Q: What does r2SCAN give for an O atom (bonded to 3 In and 1 Ga at 1.85 to 2.41 Å) in amorphous indium gallium zinc oxide with an atomic ratio of In:Ga:Zn = 3:2:1 (quenched structure 4, no defects) (remark: such values missed their lab check; a learned potential made the glass)?
A: The C_Q(¹⁷O) is 2.53 MHz and the asymmetry parameter η of the electric field gradient tensor is 0.56.

Task: estimate the r2SCAN ΔSCF on r2SCAN+rVV10 geometries result for a C atom (in C3H9Si; bonded to 3 H and Si; one of 3 alike) of the adsorbed product of the step SiMe3(NMe2) → SiMe3* + NMe2* on HfO$_2$(-111) (monoclinic, clean surface) (0.76 nm⁻² coverage) (remark: not checked against measurements; the product may have lower forms).
Answer: binding-energy offset of the C 1s XPS peak from that of C bonded to 3 H and one Si in gas-phase N-(trimethylsilyl)dimethylamine -0.19 eV

Task: estimate the HSE06 result for the Ag–In complex (AgZn–InZn) in wurtzite ZnO (charge +1, spin 1/2, about C1 symmetry, nucleus: O with 4 Zn at 1.97 to 2.01 Å, 3.06 Å from the atom with the most spin).
Answer: isotropic hyperfine parameter a for ¹⁷O -7.56 MHz, anisotropic ¹⁷O hyperfine coupling constant b (A∥ = a + 2b) -2.28 MHz, nuclear quadrupole coupling constant of ¹⁷O 0.63 MHz, η$_Q$ 0.27, net spin within the atom's Voronoi cell 0.014 electrons and s-orbital spin population in the atom's PAW sphere 0.001 electrons

Task: estimate the r2SCAN result for a Ga atom (bonded to 4 O; 3.74 Å from the defect) at an O vacancy (charge +2; the missing O was bonded to 3 Ga; nearest metals Ga at 2.4 Å, Ga at 2.7 Å, Ga at 2.8 Å, Ga at 3.0 Å and Ga at 3.0 Å) in non-crystalline Ga$_2$O$_3$ (remark: such values missed their lab check; a learned potential made the glass).
Answer: gallium-71 quadrupolar coupling C_Q -9.0 MHz and asymmetry parameter η of the electric field gradient tensor 0.79

Q: What does optB88-vdW give for WSe$_2$ [#194] (2H, (0001)[1-100] shear, all other stress components relaxed)?
A: The shear stress based on instantaneous area at a shear strain γ of 1.4% is 0.16 GPa, the shear stress based on instantaneous area at a shear strain γ of 3.5% is 0.36 GPa, the shear stress based on instantaneous area at a shear strain γ of 4.4% is 0.42 GPa, the shear stress based on instantaneous area at a shear strain γ of 5.2% is 0.41 GPa and the shear stress based on instantaneous area at a shear strain γ of 7% is 0.36 GPa.

Q: What does r2SCAN+rVV10 give for an N atom (bonded to N and C, and to Si of the surface) of intact adsorbed benzotriazole on bare CoSi2(111), ending in a Si-Co-Si trilayer (coverage 0.91 per nm²)?
A: The bond distance R(N–N) is 1.33 Å, the nitrogen–carbon bond length is 1.37 Å, the length of the N-Si bond to the substrate is 1.86 Å and the height z (z = 0 at the top heavy atom of the adsorbate-free surface) is 1.6 Å.

Task: estimate the HSE06 on r2SCAN geometries result for a Ga atom (bonded to 4 O; 3.44 Å from the defect) at an O vacancy holding one H (charge -1; as H on metal; the missing O was bonded to 2 In, 1 Ga and 1 Zn; nearest metals Ga at 2.1 Å, In at 2.2 Å, Zn at 2.2 Å, In at 2.4 Å and Zn at 3.2 Å) in amorphous In-Ga-Zn oxide (In:Ga:Zn = 1:3:2) (remark: such values missed their lab check; a learned potential made the glass; it may ionize in a larger cell; metals trap two of the electrons, and in HSE06 such forms are almost never as stable as charge +1).
Answer: gallium-71 quadrupolar coupling C_Q 14.9 MHz

Task: estimate the r2SCAN result for the recoil ejection of RuO from the surface of ruthenium (10-10) (clean starting surface, added oxygen coverage 13.1 nm⁻²) (outward-normal kick to the whole RuO group incl. shared ligands, 8 Ru-Ru, 2 Ru-O and 2 O-Ru bonds to the surface, Ru 1.59 Å below the highest atom, 0.92 nm² cell, 0 K).
Answer: pre-kick average length of its Ru-Ru surface bonds 2.69 Å, mean Ru-O bond length between it and the substrate before the kick 1.98 Å, mean O-Ru bond length between it and the substrate before the kick 2.00 Å, pre-kick Ru-O bond length in the group 1.98 Å, total Bader charge of the group before recoil 0.04 e and pre-kick Bader charge of the kicked Ru 0.77 e

Task: estimate the PBEsol ΔSCF on r2SCAN+rVV10 geometries result for a surface O atom (bonded to H and Si, and to Mo of the adsorbate; 3.4 Å below the adsorbate-free surface's top heavy atom) beside intact adsorbed MoCl5 on α-cristobalite SiO2(101) with 2.4 OSiMe3 and 2.4 OH per nm² (coverage 0.61 per nm²) (remark: its lab check passed, but had no case like this; one of several forms of this termination).
Answer: O 1s BE (vs. E$_{vac}$ of the adsorbate-free surface, one-point calibration to experiment) 538.51 eV and XPS chemical shift of O 1s from the substrate component 1.29 eV

Task: estimate the HSE06 result for an adatom of N on free-standing monolayer ZrNCl (β) (remark: the same atoms are lower as another defect; such sites, shapes and spins missed their lab check).
Answer: spin magnetic moment per supercell, charge state +1 0.0 Bohr magnetons and spin magnetic moment per supercell, charge state 0 1 Bohr magnetons

Task: estimate the G₀W₀@r2SCAN + r2SCAN relaxation energies result for substitutional Ta on the Si site (TaSi) in β-Si$_3$N$_4$ (remark: spin-orbit coupling matters here, and is left out; less sure for a partly filled d or f shell; a charge may not be stable; an unsure finite-size correction; the carriers may be the host's own; the host's gap may be too narrow; not converged with the cell's size; not checked against measurements).
Answer: (3-/4-) transition level above the valence band 6.13 eV

Q: What does HSE06 on r2SCAN+rVV10 geometries give for Mg/Zr co-substituted GaN in the layered hexagonal phase, kept flat, with cation-site fractions of 16.7% and 16.7%, respectively (lattice-matched in plane to wurtzite (0001), biaxially strained by 0%, one SQS supercell (Ga$_{32}$Mg$_8$Zr$_8$N$_{48}$)) (remark: not checked against measurements)?
A: The highest occupied eigenvalue with the wurtzite film's set to zero (anion alignment) is 0.51 eV and the conduction band offset (this phase's CBM minus the wurtzite film's, aligned on the anions) is 0.08 eV.

Q: What does rev-vdW-DF2 give for SiI3N(CH3)2 adsorbed on Si/Ti-terminated C54-TiSi2(131) (axes a < b < c) (remark: this method missed its lab check; an adsorbed state has a lower form, perhaps behind a barrier; some starts fell apart, so it may be short-lived)?
A: The E$_{ads}$ (negative if bound) is -1.82 eV and the formation energy referenced to gas-phase CH$_4$, NH$_3$, SiH$_4$, HI and H$_2$ is -2.48 eV.

Task: estimate the r2SCAN ΔSCF on r2SCAN+rVV10 geometries result for a Cl atom (bonded to C; one of 2 alike) of intact adsorbed CCl4 on bare Cu(111) (coverage 1.14 per nm²) (remark: its lab check passed, but had no case like this; at best metastable, as a reacted form is lower; a charge-transfer final state, so the main line may lie higher).
Answer: Cl 2p3/2 binding energy (referenced to the Fermi level, calibrated to one measured line) 200.05 eV

Q: What does r2SCAN on r2SCAN+rVV10 geometries give for a surface Al atom (bonded to 4 O, and to O of the adsorbate; 1.6 Å below the adsorbate-free surface's top heavy atom) beside intact adsorbed acetic acid on hydroxylated α-Al$_2$O$_3$(0001) (5.1 terminal OH/nm², 5.1 bridging OH/nm²) (0.73 nm⁻² coverage) (remark: a bond of the surface opens)?
A: The ground-state q$_{Bader}$(Al) is 2.51 e and the final-state partial charge on Al from Bader analysis, including the charge of the core hole is 2.98 e.

Task: estimate the RPBE on r2SCAN geometries result for Os migration by the vacancy mechanism in W [Pm-3n] (on W's site, paired with a vacancy of W) (remark: the same calculation in r2SCAN missed its lab check on differences between solutes).
Answer: activation energy of diffusion with equilibrium vacancies 6.63 eV and extrinsic diffusion activation energy (fixed vacancy concentration) 3.16 eV

Task: estimate the HSE06 result for a near-interface Si dangling bond with three Si back-bonds at Al$_2$O$_3$/Si(001) (0.9 Å into the Si from interface 1, the upper (001) face of Si against Al2O3, total charge -1, reaction: Si-H → H in one of that atom's back bonds) (remark: one path at one site in one model; more than one step, with one saddle converged; this method missed its lab check).
Answer: energy of the transition state relative to the neutral passivated site alone and an electron at the conduction edge of Si 1.97 eV

Q: What does r2SCAN give for Si on Al's site at the As core of the 90° Shockley partial in AlAs [#216] (Burgers vector 1/6⟨112⟩, line along ⟨110⟩, glide plane (111), core structure: glide set, with the double-period reconstruction, one defect per 16.1 Å of line) (remark: this method missed its lab check in Si; only the best place tried, as it's hardly bound or is repelled; includes the potential of a charged line, which depends on the cell)?
A: The defect–dislocation binding energy for q = +1, positive for attraction is 0.02 eV.

Task: estimate the r2SCAN+rVV10 result for the reaction W-O + H2S → W-SH + H-O of one molecule with one W-O bond in glassy WO$_3$ (before the molecule arrives, at one 1.94 Å bond selected for its low-energy transition state, attacked W coordinated to 5 O, leaving O to 2 W at 105° to that bond) (remark: a learned potential made the glass; its cells are open ones, with large voids).
Answer: net Bader charge of the tungsten atom under attack 3.02 e and QTAIM charge of the leaving O atom -1.04 e

Task: estimate the rev-vdW-DF2 result for the transfer of one chlorine atom from SiH$_3$Cl* to the surface, leaving SiH$_3$*, on NiSi(111) (Ni/Si-terminated, 2.6 preadsorbed PF$_3$/nm²) (A = 1.16 nm²).
Answer: TS Si···Cl distance (bond cleavage) 2.29 Å, transition-state imaginary-mode wavenumber with immobile slab atoms, sign dropped 201 cm^-1, q$_{ads}$(TS), net Bader charge -0.16 e and ZPVE correction to the forward barrier height -0.03 eV

Task: estimate the RPBE//r2SCAN+rVV10 result for the reaction GeH4(g) → GeH3* + H* (dissociative adsorption) at two top atoms that face each other across a trough (bare Si and bare Si) on H-covered Si(110) surface, apart from the reacting sites (surface supercell of 1.25 nm²) (remark: r2SCAN+rVV10 missed its lab check on barriers; a barrierless path may exist; the saddle may be that of another motion).
Answer: barrier height referenced to the adsorbed state 0.00 eV, energy of the transition state above the separated reactants 0.25 eV, activation energy for the back reaction 2.22 eV and overall activation energy, largest rise from any state to a later one 0.25 eV

Task: estimate the HSE06 (partly with r2SCAN force constants) + T-matrix result for a vacancy on O's site in tetragonal rutile SnO$_2$ (neutral charge state) (remark: not checked against measurements; a lower structure may have been missed; this charge state may not be the stable one).
Answer: lowest resonance frequency of phonon scattering from scattering phase shifts, sharp and broad resonances alike 1.8 THz

Task: estimate the DD-PBE0 on HSE06 geometries result for substitutional Sr on the Ga site (SrGa) in wurtzite GaN (charge +1, spin 1, about Cs symmetry, nucleus: N with 3 Ga at 1.96 to 1.99 Å and 1 Sr at 2.34 Å, with the most spin, mean of 2 alike).
Answer: ¹⁴N isotropic hyperfine coupling constant 13.5 MHz, axial part b of the ¹⁴N hyperfine interaction (A∥ = a$_{iso}$ + 2b) 17.7 MHz, C$_Q$(¹⁴N) 3.64 MHz and net spin within the atom's Voronoi cell 0.747 electrons

Task: estimate the PBE0-D3(BJ)//ωB97X-D3(BJ) result for the silylation channel of the gas-phase RuCl4 + SiH2Cl2 reaction leading to Ru(SiHCl2)Cl3 + HCl (remark: not checked against measurements; a ground state's spin is unsure; part of the path wasn't followed, so the barrier may be higher).
Answer: ΔH‡(298 K) relative to separated reactants on the singlet surface 69.3 kJ/mol